Computed values

PBEsol gives rhombohedral LaTiO$_3$ (R-3c) a ΔH$_f$ of -3.4 eV/atom. PET-OMat-S+D3(BJ) (machine-learned potential) gives trigonal Mg$_3$SSe$_2$ (P-3m1) a ΔH$_f$ of -1.4 eV/atom. LDA gives rhombohedral MoSeTe (R3m) (remark: doubtful: it includes the strain energy of another functional's geometry) a ΔH$_f$ of -0.5 eV/atom. Measurements on KH2N (P21/m) find a formation enthalpy of -28.3 kcal/mol (298 K). PET-OMat-S+D3(BJ) (machine-learned potential) gives KH2N (P42/ncm) a ΔH$_f$ of -0.5 eV/atom. In experiments on CdS (P63mc), the formation enthalpy is -161.9 kJ/mol, or -0.839 eV/atom (greenockite, 298.15 K). r2SCAN predicts that wurtzite CdS has a ΔH$_f$ of -0.8 eV/atom. r2SCAN+D3(BJ) gives In2Al2N3As (Pm) (remark: doubtful: it includes the strain energy of another functional's geometry) a ΔH$_f$ of -0.6 eV/atom. PBE+D3 gives orthorhombic ordered In$_{0.5}$Ga$_{0.5}$As$_{0.5}$P$_{0.5}$ (Pmc2$_1$) a ΔH$_f$ of -0.3 eV/atom. When Na2SnO3 (phase not stated) is measured, the formation enthalpy is -276 kcal/mol (298 K). MACE-MPA-0 (machine-learned potential) gives monoclinic Na$_2$SnO$_3$ (C2/c) a ΔH$_f$ of -1.9 eV/atom. Experiment gives TiO2 (phase not stated) a formation enthalpy of -944.7 kJ/mol (298 K). SevenNet-l3i5 (machine-learned potential) predicts that orthorhombic TiO$_2$ (Pnma) has a ΔH$_f$ of -3.0 eV/atom. PET-OMAD-S (machine-learned potential) predicts that ZrTiSi4 (Amm2) has a ΔH$_f$ of -0.7 eV/atom. PBEsol gives orthorhombic ordered TiTa$_{0.5}$Nb$_{0.5}$Si$_4$ (C222) a ΔH$_f$ of -0.6 eV/atom. r2SCAN+rVV10 predicts that monoclinic Ni$_2$Cu$_5$ (C2/m) (remark: doubtful: it includes the strain energy of another functional's geometry) has a ΔH$_f$ of 0.0 eV/atom.